Computed values

one-shot HSE06 on r2SCAN+rVV10 orbitals and geometries gives a free-standing (010) slab of monoclinic (P21/c) Hf$_{0.5}$Zr$_{0.5}$O$_{2}$ with 6 cation layers (Hf/Zr alternating plane by plane, coverage of 2 added O (as peroxide) per 27 Å² on each face) (remark: not checked against measurements) a surface energy (mean of both faces, relative to the crystal and free O2 at 0 K) of 1.6 J/m², an energy relative to the bulk monoclinic (P21/c) phase and free O2 at 0 K of 453.4 meV per cation, an energy change from the bare film (per O added as a peroxide, taking up O2, negative if favorable) of 0.236 eV and a change in ionisation energy from the bare film (from the bulk band edge, mean of both faces) of 0.02 eV.

DFT-r2SCAN predicts that interstitial H in amorphous InGaZnO4 (charge -1, with H bonded to Ga at 1.60 Å, Zn at 1.77 Å, and 2.64 Å from the nearest O) (remark: a learned potential made the glass; this method's wavenumbers just missed their lab check) has a highest harmonic wavenumber of H of 1775 cm-1 and a Bader charge of H of -0.43 e.

PBE0-D3(BJ)//ωB97X-D3(BJ) predicts that gaseous MnCp (name: (cyclopentadienyl)manganese) has a vertical ionization energy of 6.90 eV and an adiabatic ionization energy of 6.72 eV.

r2SCAN ΔSCF on r2SCAN+rVV10 geometries gives a C atom (in C2H5S; bonded to 3 H and C) of reacted EtSH (split into C2H5S (on Ga) and H (on N)) on bare, unpassivated (10$\bar{1}$0) GaN (surface coverage 1.01 nm⁻²) (remark: its lab check passed, but had no case like this; other products may be lower) a core-level C 1s binding energy (from the vacuum level of the adsorbate-free surface, calibrated to one measured line) of 289.55 eV.

harmonic transition-state theory on rev-vdW-DF2 predicts that the reaction Al(C2H5)Br2* → AlBr2* + C2H5* on Al-terminated Al3Ti(110) (remark: this method missed its lab check on barriers) has a log10 of the forward rate constant in s⁻¹ (200 °C) of 8.8, a log10 of the forward rate constant in s⁻¹ (300 °C) of 9.4, a log10 of the forward rate constant in s⁻¹ (400 °C) of 9.8, a log10 of the backward rate constant in s⁻¹ (300 °C, per site at unit coverages) of 11.2 and a log10 of the reaction probability per collision from the gas (300 °C) of 0.0.

harmonic transition-state theory on optB88-vdW//rev-vdW-DF2 gives SiCl$_{3}$I* → SiCl$_{3}$* + I* on the Si-terminated tetragonal WSi$_{2}$(112) surface (remark: the same calculation in rev-vdW-DF2 missed its lab check on barriers) a log10 of the forward rate constant in s⁻¹ (200 °C) of 9.1, a log10 of the forward rate constant in s⁻¹ (300 °C) of 9.7, a log10 of the forward rate constant in s⁻¹ (400 °C) of 10.1, a log10 of the backward rate constant in s⁻¹ (300 °C, per site at unit coverages) of -4.9 and a log10 of the reaction probability per collision from the gas (300 °C) of -1.9.

transition-state theory on optB88-vdW//r2SCAN+rVV10 gives the reaction O-H* + Hf(OiPr)4 → O-Hf(OiPr)3* + iPrOH (Hf(OiPr)4 = tetraisopropoxohafnium) on methylated amorphous SiO2 (a model of SiOCH), with 2.8 Si-CH3 and 1.4 OH per nm² (1.45 nm² cell, gas at 10 Pa) (remark: r2SCAN+rVV10 missed its lab check on sticking probabilities; one patch of a glass that a learned potential made; the slab may have a lower form) a log10 of the net rate per site in s⁻¹, ignoring competing reactions (150 °C) of 4.1, a log10 of the net rate per site in s⁻¹, ignoring competing reactions (250 °C) of 4.1, a log10 of the net rate per site in s⁻¹, ignoring competing reactions (350 °C) of 4.0 and a log10 of the net rate per site in s⁻¹, ignoring competing reactions (450 °C) of 4.0.

CCSD(T)//ωB97X-D3(BJ) predicts that Mn(OAc)(g) + e⁻ → Mn(g) + OAc⁻(g) (remark: not checked against measurements) has a thermochemical threshold energy at 0 K of 0.58 eV.

r2SCAN+rVV10 gives Si2Cl6 adsorbed on amorphous HfO2 with 6.7 OH per nm² (coverage 0.84 per nm², intact) (remark: one small patch, and a learned potential made the glass; at best metastable, as a reacted form is lower in r2SCAN+rVV10) a shortest bond from adsorbate Cl to surface Hf of 2.67 Å, a shortest bond from adsorbate Si to surface O of 1.76 Å, a shortest hydrogen bond (O-H···Cl, from the surface's H to the acceptor) of 2.15 Å, a largest change in Si-Cl bond length on adsorption of 0.347 Å and a largest change in Si-Si bond length on adsorption of 0.046 Å.

RPBE//r2SCAN+rVV10 gives the etch step (*Si)GeCl3 + Cl(g) → *Si• + GeCl4(g) (Cl• breaking the last Ge-Si back bond, from the Ge side; once the site has reacted with 2 Cl2; Ge in place of the reacting Si atom) on Cl-terminated Si(100)-(2×1), one Cl per dimer atom (surface unit cell of 1.18 nm²) (remark: not checked against measurements; includes the strain of a crowded layer; its electronic state is in doubt; without the halogen atom's spin-orbit coupling) a reaction energy (from the separated reactants to the adsorbed products, before desorption) of -5.10 eV.

r2SCAN+rVV10 gives layer-doped Pca21 ZrO$_{2}$ (La cation fraction 6.25%, adjacent cation planes parallel to the ab plane filled in succession, charge compensated by vacancies on 1.56% of the O sublattice) (fully relaxed (zero stress), Zr$_{30}$La$_{2}$O$_{63}$ supercell, single ferroelectric domain, Voigt axes 1 ∥ long lattice vector and 3 ∥ P counted from fluorite) (remark: not checked against measurements) a piezoelectric constant e33 of -1.80 C/m², a piezoelectric constant e31 of -1.54 C/m², a piezoelectric constant e32 of -2.28 C/m², a piezoelectric constant e15 of -0.26 C/m² and a piezoelectric constant e24 of 0.68 C/m².

PBE0-D3(BJ)//ωB97X-D3(BJ) gives the product complex of the gas-phase ligand exchange IrF6 + SiH3N(CH3)2 → Ir(N(CH3)2)F5 + SiH3F (S = 3/2) (remark: not checked against measurements; strong spin-orbit coupling is left out) an enthalpy at 298 K relative to the separated reactants of -242.9 kJ/mol.